Calculated properties

| formula | symmetry | case | functional | remark | result |
|---|---|---|---|---|---|
| dissociation of adsorbed Ta(CH3)NCl2 into adsorbed Ta(CH3)Cl2 and adsorbed N on the N-terminated (10-11) surface of ε-TaN | - | - | harmonic transition-state theory on rev-vdW-DF2 | this method missed its lab check on barriers; the saddle has no imaginary mode on a rigid slab | log10 kf(200 °C) in s⁻¹ -0.4; log10 kf(300 °C) in s⁻¹ 1.7; log10 kf(400 °C) in s⁻¹ 3.2; common logarithm of the rate constant of the back reaction in s⁻¹ per site, at 300 °C and unit coverages 8.4 |
| HfSi2 | Cmcm | C49 structure, axes c < a < b, in tension along [010], other stresses relaxed | r2SCAN | - | volumetric strain at a tensile strain of 1% 0.6 %; volumetric strain at a tensile strain of 2.5% 1.5 %; volumetric strain at a tensile strain of 5% 2.9 %; volumetric strain at a tensile strain of 7.5% 4.4 %; volumetric strain at a tensile strain of 10% 5.8 %; volumetric strain at a tensile strain of 12.5% 7.3 % |
| S on Sb's site in free-standing monolayer antimonene (buckled honeycomb) | - | - | rev-vdW-DF2 | - | favored charge state with the Fermi energy at the gap centre 0.00 e |
| bixbyite In2O3 | Ia-3 | Os on In's site, charge +2, spin 3/2, on the In site with 6 O at a mean 2.18 Å, about S6 symmetry, nucleus: In with 6 O at 2.10 to 2.33 Å, 3.37 Å from the atom with the most spin, mean of 6 alike | HSE06 | the isotropic part lacks core polarization | ¹¹⁵In isotropic hyperfine constant 55.1 MHz; axial hyperfine parameter b for indium-115 (with A∥ = a + 2b) 2.83 MHz |
| the reaction Zn(C2H5)2Cl* → Zn(C2H5)2* + Cl* on W(110) | - | - | optB88-vdW//rev-vdW-DF2 | the same calculation in rev-vdW-DF2 missed its lab check; a bond is so stretched that an adsorbate may be little more than its pieces; no saddle, as the path falls straight to the products; the top lies below the separated reactants or products | Ea along the proposed path (from the adsorbed reactant) -0.05 eV |
| amorphous Si3N4 slab terminated by NH2 (4.3 nm⁻²) and NH (4.3 nm⁻²) | - | C atom (in a molecule with no bond to the surface; bonded to 3 H and N; one of 2 alike) of intact adsorbed SiMe3(NMe2), coverage 0.86 × 10¹⁴ cm⁻² | PBEsol ΔSCF on r²SCAN+rVV10 geometries | its lab check passed, but had no case like this; one small patch, and a learned potential made the glass; the surface is metastable, as it has a lower form | BE(C 1s) relative to E_vac of the surface prior to adsorption (single-line experimental calibration) 290.14 eV |
| hydroxylated anatase TiO2(001) surface (4.7 terminal OH/nm²) | - | N atom (bonded to H, N and C) of intact adsorbed benzotriazole, coverage 0.78 × 10¹⁴ cm⁻² | r²SCAN ΔSCF on r²SCAN+rVV10 geometries | its lab check passed, but had no case like this; the real surface's full reconstruction is left out | BE(N 1s) relative to E_vac of the surface prior to adsorption (single-line experimental calibration) 406.78 eV |
| a-In–Ga–Zn–O with cation ratio In:Ga:Zn = 3:2:1 | - | O atom (bonded to 2 Ga; 2.87 Å from the defect) at an O vacancy holding one H (charge -1; as H on metal; the missing O was bonded to 2 In, 1 Ga and 1 Zn; nearest metals Ga at 2.1 Å, In at 2.1 Å, Zn at 2.5 Å, In at 2.5 Å and In at 3.6 Å) | HSE06 on r²SCAN geometries | such values missed their lab check; a learned potential made the glass; metals trap two of the electrons, and in HSE06 such forms are almost never as stable as charge +1; includes a lasting rearrangement of the glass | electric quadrupole coupling constant C_Q of the O-17 nucleus 4.85 MHz |
| SiH2Cl2/m-ZrO2(-111), hydroxylated (terminal OH: 2.3 nm⁻², bridging OH: 2.3 nm⁻², H2O: 2.3 nm⁻²) | - | coverage 0.75 per nm², reacted: split into SiH2 (on O) and 2 × Cl (on Zr), 2 Si-Cl bonds opened | HSE06-D3//r²SCAN+rVV10 | not checked against measurements; other products may be lower | reactive adsorption energy from the gas (negative if exothermic) -2.19 eV |
| amorphous indium-gallium oxide (3:1 In:Ga) | - | metal with a share of the trapped electrons at interstitial H (charge -1; with two electrons trapped on metals) | HSE06 ΔSCF on r²SCAN geometries | not checked against measurements; a learned potential made the glass; without the cell's charged background, about 0.2 eV higher per unit of positive charge; some sites may ionize in a larger cell; some sites aren't minima in HSE06; some sites include a lasting rearrangement of the glass; most sites are probably less stable than at charge +1 | avg. ΔBE(Ga 2p) (8 Ga sites, vs. mean Ga BE of the defect-free film) -0.50 eV; lowest Ga 2p binding energy shift among 8 Ga sites with respect to the Ga average in the defect-free film -0.99 eV; highest Ga 2p core-level shift among 8 Ga sites, relative to the mean Ga 2p binding energy of the defect-free film -0.16 eV |
| substitutional N on an O site with added F near the amorphous HfO2/amorphous In2O3 interface | - | 2.3 Å from interface 1 on the amorphous In2O3 side | TASK | one site in one model; one charge is only metastable; the glass itself may hold the carrier; includes a wider rearrangement of the stack; its depth differs with its charge; the same calculation in HSE06 missed its lab check | +5/+4 trap level above the valence band edge of amorphous In2O3 -0.18 eV |
| ferroelectric Pca2_1 Hf0.5Zr0.5O2(001) film sandwiched between N-terminated WN(0001) electrodes under short-circuit conditions | - | 8 cation planes in the ordered alloy film, lattice mismatch taken up by straining the NiAs-type WN, sharp-interface monodomain model, polarization relative to the cubic fluorite parent | RPBE on r²SCAN+rVV10 geometries | not checked against measurements; the electrode is strained by up to 7.2%; the relaxation didn't fully converge; an electrode reconstructed | out-of-plane electric field in the film (negative when opposite to the polarization) 10.6 MV/cm |
| HfN | Fm-3m | Pd on Hf's site at the coherent twin boundary through the cations on (111) | PBEsol on r²SCAN geometries | not checked against measurements; the reference site may not be converged; a lower structure may be missing | segregation energy at the site closest to the fault plane (negative = bound) 0.162 eV; ΔE_seg at the r2SCAN-preferred site near the fault (not the lowest-energy site in the present method), negative if bound 0.190 eV |
| α-cristobalite SiO2(101) with 4.9 single silanols per nm² | - | reaction O-H* + Si2Cl6 + H2O → O-Si(SiCl3)Cl2* + HCl + H2O (first ligand exchange; SiCl3 = trichlorosilyl), 1.63 nm² cell | r²SCAN+rVV10 | - | ZPE contribution to Ea (from the adsorbed state) 0.00 eV; zero-point energy of the transition state relative to that of the isolated reactants 0.14 eV; zero-point correction to the co-adsorption energy of both molecules before reaction 0.14 eV; zero-point contribution to the reaction energy, with reactants and products each at infinite separation -0.10 eV |
| bare (0001) surface of α-Al2O3 | - | surface Al atom (bonded to 3 O, and to I of the adsorbate; 0.4 Å above the adsorbate-free surface's top heavy atom; one of 3 alike) beside intact adsorbed TiI4, coverage 0.73 × 10¹⁴ cm⁻² | r²SCAN ΔSCF on r²SCAN+rVV10 geometries | its lab check passed, but had no case like this; partly dissociated, with a bond stretched by over 18%; at best metastable, as a reacted form is lower | EB(Al 2p3/2) − EB(substrate Al 2p3/2) 0.05 eV; Al 2p3/2 XPS shift due to initial-state effects, measured from the substrate's own peak 0.16 eV; final-state (screening) contribution to the Al 2p3/2 binding energy shift from the substrate line -0.11 eV |
| amorphous In-Ga-Zn oxide (In:Ga:Zn = 10:1:1) | - | O atom (bonded to 3 In; 3.08 Å from the defect) at an O vacancy holding one H (charge -1; as H on metal; the missing O was bonded to 4 In; nearest metals In at 1.7 Å, In at 1.9 Å, In at 2.6 Å, In at 2.6 Å and In at 4.0 Å) | HSE06 on r²SCAN geometries | such values missed their lab check; a learned potential made the glass; it may ionize in a larger cell; metals trap two of the electrons, and in HSE06 such forms are almost never as stable as charge +1 | electric quadrupole coupling constant C_Q of the O-17 nucleus 3.59 MHz |